Simulation summary

Task: estimate the r2SCAN+rVV10 result for C32H36N8O2Tl2 (P-1).
Answer: calculated band gap 4.58 eV

Task: estimate the r2SCAN+rVV10 result for rhombohedral Cd₃ZnBr₈ (R-3m).
Answer: volume 27.9 Å³ per atom

Task: estimate the r2SCAN result for monoclinic Ba₃Cu₄Si₂ (C2/m).
Answer: unscreened plasma energy of free electrons 3.20 eV, least unscreened plasma energy over polarisations 1.63 eV, lowest plasmon 10.26 eV, plasmonic quality −ε1/ε2 at 633 nm 0.09, sunlight absorbed by an opaque piece 47 % and daylight through a 10 nm film 37 %

Q: What does r2SCAN+rVV10 give for cubic Cs₂ZrI₆?
A: The field gradient Vzz (Cs) is 0.00 ×10²¹ V/m², the field gradient Vzz (Zr) is 0.00 ×10²¹ V/m², the field gradient Vzz (I) is 19.1 ×10²¹ V/m², the field gradient's asymmetry (I) is 0.00, the quadrupole coupling size (I) is 319 MHz and the highest NQR line (I) is 95.6 MHz.

Q: What does r2SCAN give for tetragonal NiAuGa₄ (P4/mmm)?
A: The states at the Fermi level per eV per atom of its element (Ni 3d) is 0.32, the states at the Fermi level per eV per atom of its element (Au 5d) is 0.077, the states at the Fermi level per eV per atom of its element (Ga 4s) is 0.055 and the states at the Fermi level per eV per atom of its element (Ga 4p) is 0.29.

Q: What does r2SCAN+rVV10 give for CrGeOS (R3m)?
A: The magnetic moment is 0.00 μB per atom.

Q: What does r2SCAN+rVV10 give for triclinic CsHg₂Br₄ (P1)?
A: The mean Bader charge (Cs) is 0.87 e, the mean Bader charge (Hg) is 0.55 e and the mean Bader charge (Br) is -0.49 e.

Q: What does r2SCAN + SOC give for monoclinic C₁₆H₁₄BN₆Tl (P2₁)?
A: The valence spin splitting is 4 meV, the conduction spin splitting is 30 meV and the conduction spin splitting coefficient α is 0.31 eV Å.

Task: estimate the r2SCAN+rVV10 result for orthorhombic C₁₆H₁₂N₂O₈Zn (Fdd2).
Answer: field gradient Vzz (N) -1.84 ×10²¹ V/m², field gradient's asymmetry (N) 0.42, quadrupole coupling size (N) 0.910 MHz, highest NQR line (N) 0.778 MHz, field gradient Vzz (Zn) 1.59 ×10²¹ V/m² and field gradient's asymmetry (Zn) 0.33

Task: estimate the r2SCAN+U result for monoclinic Na₂TlMnF₈ (C2/m).
Answer: electron mass (along b) 2.9 m_e, electron mass (at 3° from the normal to the ab plane) 3.0 m_e and electron mass (at 3° from a) 12 m_e

Task: estimate the r2SCAN+U result for Sr2MnMoO6 (P1).
Answer: electron effective mass 2.10 electron masses

Task: estimate the r2SCAN+rVV10 result for triclinic C₈H₈Br₂N₂OSTe (P-1).
Answer: electron effective mass 3.00 electron masses

Task: estimate the r2SCAN+rVV10 result for tetragonal Li₂SrSiTe₄ (I-42m).
Answer: mean Bader basin volume (Li) 4.3 Å³, mean Bader basin volume (Sr) 21.4 Å³, mean Bader basin volume (Si) 15.0 Å³ and mean Bader basin volume (Te) 48.0 Å³

Task: estimate the r2SCAN + SOC result for rhombohedral K₄TlLa₃S₈ (R-3m).
Answer: valence spin splitting 0.00 meV, valence spin splitting coefficient α 0.00 eV Å, conduction spin splitting 0.00 meV and conduction spin splitting coefficient α 0.00 eV Å

Q: What does r2SCAN+rVV10 give for BaZnAs (C2/m)?
A: The absorption of a small sphere in water (400 to 700 nm) is 9.3 μm²/μm³ and the absorption of a small sphere in water (700 to 1350 nm) is 2.7 μm²/μm³.

Q: What does r2SCAN give for hexagonal RhNb₃S₆ (P6₃22)?
A: The absorption of a small sphere in water (400 to 700 nm) is 11 μm²/μm³ and the absorption of a small sphere in water (700 to 1350 nm) is 6.2 μm²/μm³.

Q: What does r2SCAN shifted to the HSE06 gap give for monoclinic AgSbSO₂F₆ (P2₁/c)?
A: The refractive index at long wavelengths is 1.56, the electronic permittivity is 2.42, the refractive index at 589 nm is 1.57, the birefringence at long wavelengths is 0.116, the birefringence at 589 nm is 0.125 and the Abbe number is 41.

Task: estimate the r2SCAN result for Sr4Sn2N (I41/amd).
Answer: magnetic moment 0.08 μB per atom

Q: What does r2SCAN give for monoclinic TaW (P2₁/m)?
A: The resistivity times mean free path along worst axis is 8.09 ×10⁻¹⁶ Ω m².

Q: What does r2SCAN give for rhombohedral Ba₃CaRhO₆ (R-3c)?
A: The other spins edge below the valence band top is 0.16 eV and the other spins edge above the conduction band bottom is 2.22 eV.

Q: What does HSE06 give for orthorhombic CoTe₂O₅ (Pnma)?
A: The calculated band gap is 3.71 eV.

Q: What does r2SCAN give for TaNbGaC (P-6m2)?
A: The mean Bader basin volume (Ta) is 13.7 Å³, the mean Bader basin volume (Nb) is 13.7 Å³, the mean Bader basin volume (Ga) is 18.8 Å³ and the mean Bader basin volume (C) is 11.0 Å³.

Q: What does r2SCAN give for monoclinic RhNbO₄ (P2/c)?
A: The hole mass (at 21° from [101]) is 0.87 m_e, the hole mass (along b) is 1.9 m_e and the hole mass (at 14° from [10−1]) is 8.4 m_e.

Task: estimate the r2SCAN result for hexagonal Zr₂Ni₃Ge (P6₃/mmc).
Answer: electrons per atom (filled shells, Zr 4d) 3.2, band centre from the Fermi level (filled shells, Zr 4d) -2.59 eV, electrons per atom (filled shells, Ni 3d) 8.8, band centre from the Fermi level (filled shells, Ni 3d) -2.36 eV, electrons per atom (filled shells, Ge 4s) 1.4 and band centre from the Fermi level (filled shells, Ge 4s) -9.92 eV